RPBE//rev-vdW-DF2 run on reaction Rh(C2H4)2(Cp)* → Rh(cyclo[CCHCHCHCH])(C2H4)2* + H* on Rh(211) precovered with 7.9 NH per nm², 1.78 nm² cell finished: energy of the activated complex relative to the reactant in the gas phase = 1.78 eV
DD-RSH-CAM run on hawleyite (cadmium sulphide), Ni interstitial defect (Niᵢ) (remark: a lower state may be missing; less sure for a partly filled d or f shell; this method missed its lab check) finished: trap level Et − Ev (2+/+) = 2.20 eV, trap depth Ec − Et (2+/+) = 0.48 eV
r2SCAN+rVV10 run on perovskite BaTiO3 with 6 Ca for Ba and 6 Zr for Ti in 8 formula units, one quasi-random cell, stress-free, space group Cc (remark: not checked against measurements) finished: mean distance between titanium and its coordinating neighbours = 1.932 Å, shortest Ti–ligand distance = 1.809 Å, CN_eff(Ti) = 4.9, max. Ti displacement from ideal site = 0.24 Å, max. O displacement from ideal site = 0.68 Å
ωB97M-V//ωB97X-D3(BJ) run on gas-phase ligand exchange Pt(MeCp)(CH3)3 + SiH(CH3)3 → PtH(MeCp)(CH3)2 + Si(CH3)4 finished: transmission coefficient κ (Eckart tunneling, highest TS, 100 °C) = 1, transmission coefficient κ (Eckart tunneling, highest TS, 200 °C) = 1, transmission coefficient κ (Eckart tunneling, highest TS, 300 °C) = 1, transmission coefficient κ (Eckart tunneling, highest TS, 400 °C) = 1
LAK on r2SCAN geometries run on amorphous oxide with a metal composition of In:Ga:Zn = 5:1:6, Zn atom (bonded to 4 O; 3.94 Å from the defect) at an O vacancy (charge +2; the missing O was bonded to 1 In and 3 Zn; nearest metals Zn at 2.2 Å, In at 2.3 Å, Zn at 2.3 Å, Zn at 2.9 Å and Zn at 3.7 Å) (remark: such values missed their lab check; a learned potential made the glass; includes a lasting rearrangement of the glass) finished: ⁶⁷Zn quadrupole coupling constant (C_Q) = -19.8 MHz
r2SCAN+rVV10 run on α-cristobalite SiO₂(101) slab bearing 4.9 single silanols (≡Si-OH) per square nanometer of surface, loss peak (mostly the O-H stretch of weakly hydrogen-bonded OH bonded to Si) in the infrared difference spectrum (after less before, reacting groups only, field normal to the surface, 20 cm-1 line width) of the step O-SiH2I* + H2O → O-SiH2(OH)* + HI (earlier: SiH2I2 binds at O-H and loses I as HI), 1.6 nm² cell (remark: not checked against measurements; the product may have lower forms) finished: IIR lost per cell (one line of equal height) = 130 km/mol
r2SCAN ΔSCF run on amorphous In-Ga-Zn oxide (In:Ga:Zn = 3:1:1), Ga atom (with a share of the trapped electrons; neighbours O at 1.83, 1.86 and 1.86 Å; nearest metal In at 2.76 Å; 1.73 Å from the defect) at an O vacancy (charge 0; the missing O was bonded to 2 In and 1 Ga; nearest metals In at 1.6 Å, Ga at 1.7 Å, In at 2.2 Å, In at 3.1 Å and Zn at 3.5 Å) (remark: not checked against measurements; a learned potential made the glass) finished: ΔBE(Ga 2p) relative to the Ga mean in the defect-free film = -0.37 eV
DFT-HSE06 run on beta-gallium(III) oxide, C on the O site complexed with C on the O site (C_O–C_O), charge +1, spin 1/2, on the O site with 3 Ga at a mean 1.91 Å and the O site with 3 Ga at a mean 1.91 Å, about Ci symmetry, nucleus: O with 3 Ga at 1.83 to 1.95 Å, 2.72 Å from the atom with the most spin, mean of 2 alike finished: p-projected spin magnetization within the atom's PAW sphere = 0.015 electrons